## bare amorphous InGaZnO4, O atom (bonded to C, and to Zn of the surface) of intact adsorbed HCOOH, coverage 0.86 per nm²
HSE06 ΔSCF on r2SCAN+rVV10 geometries results
remark: not checked against measurements; one small patch, and a learned potential made the glass; at best metastable, as a reacted form is lower; less sure, as electrons probably drifted into a level that the hole pulls down
O 1s binding energy shift relative to O bonded to C in gas-phase HCOOH: 0.13 eV

## rutile SnO2 (space group P42/mnm), C on O's site, charge +2, atom: O with 1 C at 1.28 Å and 2 Sn at 2.14 to 2.43 Å, 1.3 Å from the defect
PBEsol ΔSCF on r2SCAN geometries results
remark: such values missed their lab check
ΔEB(O 1s) relative to the perfect crystal: 2.76 eV

## hafnon (hafnium silicate), H_i, charge +1, atom: O with 1 H at 1.00 Å, 1 Si at 1.71 Å and 2 Hf at 2.29 to 2.48 Å, 1.0 Å from the defect
PBEsol ΔSCF on r2SCAN geometries results
remark: such values missed their lab check
ΔEB(O 1s) relative to the perfect crystal: 2.63 eV

## monoclinic gallium oxide, Si_Ga–H_i center, charge 0, on the Ga site with 4 O at 1.84 to 1.87 Å, atom: O with 1 Si at 1.73 Å and 3 Ga at 2.06 to 2.26 Å, 1.7 Å from the defect
r2SCAN ΔSCF results
remark: such values missed their lab check
O 1s binding energy shift with respect to the corresponding site in the pristine bulk: 0.04 eV
O 1s BE shift referenced to the mean over O sites in the pristine host: 0.14 eV
initial-state contribution to the O 1s core-level shift relative to the same site in the perfect crystal: -0.06 eV
screening contribution to the O 1s binding-energy shift with respect to the corresponding site in the pristine crystal: 0.10 eV

## clean RuAl(110) surface, O atom (in C8H10O2Ru; bonded to C, and to Ru of the surface; one of 2 alike) of reacted tricarbonyl(2,3-dimethylbutadiene)ruthenium (split into C8H10O2Ru (on Al and Ru) and CO (on Ru)), coverage 1.00 per nm²
PBEsol ΔSCF on r2SCAN+rVV10 geometries results
remark: not checked against measurements; other products may be lower
work-function-corrected O 1s binding-energy shift (φ of the adsorbate-free surface added) relative to C-bound O in the free Ru(dmbd)(CO)3 molecule: -3.49 eV

## alpha-quartz SiO2 (space group P3221), N on O's site, charge -1, atom: O with 2 Si at 1.59 to 1.66 Å, 2.8 Å from the defect
HSE06 ΔSCF on r2SCAN geometries results
remark: such values missed their lab check
ΔEB(O 1s) relative to the perfect crystal: -1.51 eV

## pristine α-Al2O3(0001), O atom (bonded to H and C, and to Al of the surface) of intact adsorbed EtOH, coverage 0.73 per nm²
r2SCAN ΔSCF on r2SCAN+rVV10 geometries results
remark: not checked against measurements
core-level O 1s binding-energy shift (relative to O bonded to H and C in gaseous EtOH): 1.12 eV
initial-state part of the O 1s shift (relative to O bonded to H and C in gaseous EtOH): 2.44 eV
final-state (screening) part of the O 1s shift (relative to O bonded to H and C in gaseous EtOH): -1.32 eV

## SiO2 on Si(001) under 1.5% biaxial compression, O atom (bonded to 2 Si at 1.61 to 1.68 Å with an angle of 131°; 3.1 Å from the defect's centre; 1.5 Å into the amorphous SiO2 from the interface) at a Si dangling bond (backed by three Si, a centre of the Pb family) (charge -1; 0.7 Å into the Si from the interface) in a stack
PBEsol ΔSCF on HSE06 geometries results
remark: atoms' shifts narrowly missed their lab check; one small model of the interface
ΔEB(O 1s) referenced to the average line position inside the a-SiO2 layer without the defect: -1.44 eV
ΔE_init(O 1s) relative to the mean binding energy inside defect-free a-SiO2: -0.51 eV
total minus initial-state O 1s BE shift, both measured from the mean line inside the amorphous SiO2 with the defect absent: -0.93 eV

## HfO2/SiO2 bilayer on (110) silicon, O atom (bonded to 2 Si at 1.61 to 1.67 Å with an angle of 141°; 3.3 Å from the defect's centre; 0.6 Å into the amorphous SiO2 from the Si/SiO2 interface at the channel's lower face) at a Si dangling bond (backed by three Si, a centre of the Pb family) (charge -1; 0.6 Å into the Si from the Si/SiO2 interface at the channel's lower face) in a stack
r2SCAN ΔSCF on HSE06 geometries results
remark: atoms' shifts narrowly missed their lab check; one small model of the interface
O 1s core-level shift relative to the mean binding energy inside the defect-free amorphous SiO2 on the channel's upper face: -1.25 eV

## amorphous oxide of In and Zn in the atomic ratio 1:5, O atom (neighbours Zn at 1.94 Å (which has 4 O), Zn at 2.00 Å (4 O), Zn at 2.09 Å (5 O), In at 2.17 Å (5 O)), defect-free, quenched sample 2
HSE06 ΔSCF on r2SCAN geometries results
remark: not checked against measurements; a learned potential made the glass
XPS chemical shift ΔEb of the O 1s level relative to its mean in the defect-free film: 0.17 eV

## amorphous oxide of In and Zn in the atomic ratio 1:3, random atom, defect-free
r2SCAN ΔSCF results
remark: not checked against measurements; a learned potential made the glass
site-averaged O 1s CLS (32 sites, site BE minus mean O BE in the defect-free film): 0.02 eV
O 1s binding energy minus its mean over O atoms in the defect-free film, lowest of 32 sites: -0.66 eV
highest of 32 site-resolved oxygen 1s binding-energy shifts, with the oxygen mean in the defect-free film taken as zero: 0.57 eV
O 1s XPS BE shift variability between sites (1 SD, n = 32): 0.29 eV
O 1s XPS binding energy shift from the oxygen average of the defect-free film, mean of the 6 sites coordinated to 2 In and 2 Zn: 0.04 eV
O 1s XPS binding energy shift from the oxygen average of the defect-free film, mean of the 3 sites coordinated to 3 In and 1 Zn: 0.06 eV

## monoclinic zirconia (space group P2_1/c, No. 14), Cl_O, charge -1, on the O site with 3 Zr at 2.05 to 2.16 Å, atom: O with 4 Zr at 2.06 to 2.28 Å, 4.4 Å from the defect
r2SCAN ΔSCF results
remark: such values missed their lab check; less sure, as charge may have moved towards the hole
O 1s binding energy shift with respect to the corresponding site in the pristine bulk: 0.22 eV
O 1s BE shift referenced to the mean over O sites in the pristine host: 0.44 eV
screening contribution to the O 1s binding-energy shift with respect to the corresponding site in the pristine crystal: -0.05 eV

## bare monoclinic-phase HfO2 (001) substrate, O atom (bonded to Mo, and to Hf of the surface) of intact adsorbed MoO2Cl2, coverage 0.95 per nm²
PBEsol ΔSCF on r2SCAN+rVV10 geometries results
remark: not checked against measurements; the surface is metastable, as it has a lower form; partly dissociated, with a bond stretched by over 18%; at best metastable, as a reacted form is lower; a bond of the surface opens
O 1s binding energy shift relative to O bonded to Mo in gas-phase MoO2Cl2: -2.00 eV

## amorphous multicomponent oxide with In, Ga and Zn cations in a mole ratio of 2:3:1, O atom (neighbours Ga at 1.90 Å (which has 3 O), Zn at 1.94 Å (4 O), In at 2.13 Å (5 O); 1.94 Å from the defect) at an O vacancy (charge 0; the missing O was bonded to 2 In, 1 Ga and 1 Zn; nearest metals Ga at 1.6 Å, In at 1.7 Å, Zn at 2.1 Å, In at 2.5 Å and In at 3.5 Å)
r2SCAN ΔSCF results
remark: not checked against measurements; a learned potential made the glass
XPS chemical shift ΔEb of the O 1s level relative to its mean in the defect-free film: -0.36 eV

## rutile GeO2 (space group P42/mnm), Nb on Ge's site, charge +1, atom: O with 2 Ge at 1.89 Å and 1 Nb at 1.97 Å, 2.0 Å from the defect
PBEsol ΔSCF on r2SCAN geometries results
remark: such values missed their lab check
ΔEB(O 1s) relative to the perfect crystal: 0.41 eV

## bare Cu(111), O atom (in CH3O; bonded to C, and to 3 Cu of the surface) of reacted Ge(OMe)4 (split into C3H9GeO3 (on Cu) and CH3O (on Cu)), coverage 1.14 per nm²
r2SCAN ΔSCF on r2SCAN+rVV10 geometries results
remark: not checked against measurements; other products may be lower
core-level O 1s binding-energy shift (relative to O bonded to C and Ge in gaseous Ge(OMe)4, after adding the adsorbate-free surface's work function): -2.06 eV
initial-state part of the O 1s shift (relative to O bonded to C and Ge in gaseous Ge(OMe)4, after adding the adsorbate-free surface's work function): 1.11 eV
final-state (screening) part of the O 1s shift (relative to O bonded to C and Ge in gaseous Ge(OMe)4, after adding the adsorbate-free surface's work function): -3.17 eV

## pristine Ru(0001), O atom (in OH; bonded to H, and to 3 Ru of the surface) of reacted MeSO3H (split into CH3O2S (on Ru) and OH (on Ru)), coverage 0.99 per nm²
RPBE ΔSCF on r2SCAN+rVV10 geometries results
remark: not checked against measurements; other products may be lower
core-level O 1s binding-energy shift (relative to O bonded to H and S in gaseous MeSO3H, after adding the adsorbate-free surface's work function): -3.83 eV

## amorphous SiO2 between TiN(001) electrodes with 1.7 more O per nm², O atom (bonded to 2 Si at 1.71 Å and 1 Ti at 2.19 Å; 2.1 Å into the amorphous SiO2 from the electrode's outer plane) in a stack
PBEsol ΔSCF on r2SCAN geometries results
remark: atoms' shifts narrowly missed their lab check; one small model of the interface; the shift's zero is unsure by a few tenths of an eV
EB − ⟨EB⟩ for O 1s (average taken in amorphous SiO2, 3–5.5 Å from the metal): -0.02 eV
O 1s ΔBE (initial state only, vs. the a-SiO2 average taken 3–5.5 Å from the metal): 0.53 eV
final-state contribution to the O 1s core-level shift relative to the mean line in amorphous SiO2 3 to 5.5 Å from the metal: -0.55 eV

## bixbyite In2O3 (space group Ia-3), interstitial F next to interstitial H, charge 0, atom: O with 1 H at 0.98 Å, 3 In at 2.13 to 2.25 Å, 1 F at 2.51 Å and 2 O at 2.64 to 2.65 Å, 1.0 Å from the defect
r2SCAN ΔSCF results
remark: such values missed their lab check
ΔEB(O 1s) relative to the perfect crystal: 1.53 eV
initial-state component of the oxygen 1s XPS chemical shift, referenced to the defect-free host: 0.70 eV
final-state term of the O 1s CLS (referenced to the defect-free bulk): 0.83 eV

## Si(100)-(2×1) with two Cl atoms per dimer, one at each end, O atom (bonded to Ru, and to Si of the surface; one of 2 alike) of intact adsorbed RuO4, coverage 0.85 per nm²
HSE06 ΔSCF on r2SCAN+rVV10 geometries results
remark: not checked against measurements; at best metastable, as a reacted form is lower; a bond of the surface opens; less sure, as electrons probably drifted into a level that the hole pulls down
O 1s binding energy shift relative to O bonded to Ru in gas-phase RuO4: -2.96 eV

## amorphous multicomponent oxide with In, Ga and Zn cations in a mole ratio of 10:1:1, O atom (neighbours In at 2.15 Å (which has 6 O), In at 2.22 Å (6 O), In at 2.26 Å (6 O), In at 2.34 Å (5 O); 3.87 Å from the defect) at an O vacancy (charge +2; the missing O was bonded to 3 In and 1 Zn; nearest metals In at 2.5 Å, In at 2.5 Å, In at 2.6 Å, Zn at 2.7 Å and In at 3.3 Å)
r2SCAN ΔSCF results
remark: not checked against measurements; a learned potential made the glass; without the cell's charged background, about 0.2 eV higher per unit of positive charge
XPS chemical shift ΔEb of the O 1s level relative to its mean in the defect-free film: 0.01 eV

## amorphous oxide of In and Ga in the atomic ratio 1:2, O atom (neighbours Ga at 1.92 Å (which has 6 O), In at 2.08 Å (6 O), In at 2.13 Å (5 O); 3.02 Å from the defect) at interstitial H (charge -1; as H on metal; nearest metals In at 1.8 Å, Ga at 2.1 Å, Ga at 3.1 Å, Ga at 3.4 Å and Ga at 3.7 Å)
r2SCAN ΔSCF results
remark: not checked against measurements; a learned potential made the glass; usually not the lowest form at this charge; without the cell's charged background, about 0.2 eV higher per unit of positive charge
XPS chemical shift ΔEb of the O 1s level relative to its mean in the defect-free film: -1.30 eV

## cubic scandium oxide, H_i, charge +1, atom: O with 1 H at 1.00 Å, 4 Sc at 2.20 to 2.43 Å and 1 O at 2.56 Å, 1.0 Å from the defect
HSE06 ΔSCF on r2SCAN geometries results
remark: such values missed their lab check
ΔEB(O 1s) relative to the perfect crystal: 2.45 eV

## cubic Y2O3 (space group Ia-3), interstitial H, charge -1, atom: O with 4 Y at 2.21 to 2.29 Å, 2.5 Å from the defect
HSE06 ΔSCF on r2SCAN geometries results
remark: such values missed their lab check
ΔEB(O 1s) relative to the perfect crystal: -0.39 eV

## amorphous HfO2 capped with amorphous La2O3, O atom (bonded to 2 Hf at 2.08 Å and 1 La at 2.57 Å; 0.3 Å into the amorphous La2O3 from the interface) in a stack
r2SCAN ΔSCF on HSE06 geometries results
remark: atoms' shifts narrowly missed their lab check; one small model of the interface
O 1s BE shift (reference: mean peak position inside the amorphous La2O3 film): 0.97 eV

## amorphous multicomponent oxide with In, Ga and Zn cations in a mole ratio of 1:3:2, O atom (neighbours Ga at 1.90 Å (which has 3 O), Ga at 1.91 Å (4 O), Zn at 2.17 Å (5 O), In at 2.19 Å (5 O); 2.96 Å from the defect) at an O vacancy (charge 0; the missing O was bonded to 1 In and 2 Ga; nearest metals Ga at 1.5 Å, Ga at 1.6 Å, In at 2.7 Å, Zn at 3.3 Å and In at 3.5 Å)
HSE06 ΔSCF on r2SCAN geometries results
remark: not checked against measurements; a learned potential made the glass
XPS chemical shift ΔEb of the O 1s level relative to its mean in the defect-free film: 0.30 eV

## pristine Co(0001), O atom (bonded to H and C) of intact adsorbed HCOOH, coverage 1.19 per nm²
RPBE ΔSCF on r2SCAN+rVV10 geometries results
remark: not checked against measurements
ΔBE(O 1s) vs. O bonded to H and C in HCOOH(g), bare-surface work function added: -2.57 eV

## m-HfO2(001) between two TaN(001) contacts, O atom (bonded to 2 Hf at 1.98 to 2.19 Å and 1 Ta at 2.09 Å; 3.0 Å from the defect's centre; 2.0 Å into the monoclinic HfO2(001) from the electrode's outer plane) at O on N's site (in the electrode's outer plane) in a stack
PBEsol ΔSCF on r2SCAN geometries results
remark: atoms' shifts narrowly missed their lab check; one small model of the interface; the stack has a lower, rebuilt form
defect-induced shift in the O 1s binding energy of the same atom: 0.12 eV
O 1s ΔBE, initial-state part (with defect minus without, same atom): 0.10 eV
final-state contribution to the O 1s core-level shift relative to the same atom without the defect: 0.02 eV

## 2H-molybdenum disulfide, Cl_S–O_S center, 2H polytype, at the measured lattice, charge +1, atom: O with 3 Mo at 2.05 Å, part of the defect
r2SCAN ΔSCF results
remark: such values missed their lab check
O 1s XPS chemical shift vs. O on the S site (q = 0): 0.58 eV
initial-state component of the O 1s XPS chemical shift, referenced to oxygen substituting for sulfur in the 0 charge state: 0.55 eV
final-state contribution to the O 1s core-level shift relative to O on the S site in charge state 0: 0.03 eV

## amorphous multicomponent oxide with In, Ga and Zn cations in a mole ratio of 2:1:1, O atom (neighbours Ga at 1.97 Å (which has 5 O), Zn at 1.97 Å (4 O), In at 2.06 Å (4 O), In at 2.51 Å (4 O); 2.74 Å from the defect) at an O vacancy holding one H (charge +1; as H on metal; the missing O was bonded to 3 In and 1 Zn; nearest metals Zn at 1.9 Å, In at 2.1 Å, In at 2.5 Å, In at 2.6 Å and Zn at 3.5 Å)
LAK ΔSCF on r2SCAN geometries results
remark: not checked against measurements; a learned potential made the glass; without the cell's charged background, about 0.2 eV higher per unit of positive charge
XPS chemical shift ΔEb of the O 1s level relative to its mean in the defect-free film: 0.28 eV

## a-HfO2/a-SiO2 between TiN(001) electrodes with 1.7 extra O atoms per nm², O atom (bonded to 3 Hf at 2.07 to 2.19 Å; 4.3 Å into the amorphous HfO2 from the electrode's outer plane) in a stack
LAK ΔSCF on r2SCAN geometries results
remark: atoms' shifts narrowly missed their lab check; one small model of the interface; the shift's zero is unsure by a few tenths of an eV
EB − ⟨EB⟩ for O 1s (average taken in amorphous HfO2, 3–5.5 Å from the metal): 0.08 eV

## Mo(110), with half a layer of O in threefold hollows (2×1), O atom (bonded to C, and to 2 Mo of the surface) of intact adsorbed CoCp(CO)2, coverage 0.89 per nm²
RPBE ΔSCF on r2SCAN+rVV10 geometries results
remark: not checked against measurements
core-level O 1s binding-energy shift (relative to O bonded to C in gaseous CoCp(CO)2, after adding the adsorbate-free surface's work function): -2.49 eV